According to r²SCAN, Ba2Mn2O5 [C2] has a magnetization M of 0.00 μB per atom. At the r²SCAN level, TiTa₄C₅ [No. 139] shows a magnetization M of 0.00 μB per atom. According to r2SCAN+rVV10, TlLaO₂ [No. 166] has a magnetization M of 0.00 μB per atom. According to r2SCAN+rVV10, Tl₃Bi₂O₄Cl₃ [No. 123] has a magnetization M of 0.00 μB per atom. According to HSEsol, BaCu₂TiSe₄ [No. 13] has a magnetization M of 0.00 μB per atom. At the r2SCAN+D4 level, mercury(II) telluride [No. 166] shows a magnetization M of 0.00 μB per atom. According to r2SCAN+rVV10, Cs₂Ca₂BrCl₅ [No. 97] has a magnetization M of 0.00 μB per atom. At the PBE level, YIrSi [No. 194] shows a magnetization M of 0.00 μB per atom. At the r²SCAN level, Bi₂O₂(SeO₃) [No. 9] shows a magnetization M of 0.00 μB per atom. At the r2SCAN+rVV10 level, Al₂Ge₂O₇ [No. 162] shows a magnetization M of 0.00 μB per atom. At the PBE level, CrZn [Pm-3m] shows a magnetization M of 0.00 μB per atom. At the r²SCAN level, MnSn2 [I4/mcm] shows a magnetization M of 0.00 μB per atom.